Calculated properties

transition state for the gas-phase ligand-exchange reaction GeCl3CH2CH3 + Zn(C2H5)2 → GeCl2(CH2CH3)2 + Zn(C2H5)Cl, singlet path by ωB97X-D3(BJ) → length of the developing zinc–chlorine bond 2.57 Å, Mayer bond order of the forming Zn-Cl bond 0.32